DFT results

- Mg$_{2}$ZnC$_{3}$N$_{6}$ [No. 12], at 8 GPa: PBEsol lowest optical phonon at the zone centre (negative if imaginary) 147.3 cm⁻¹, mean electronic relative permittivity 4.061, long-wavelength refractive index (mean over directions) 2.015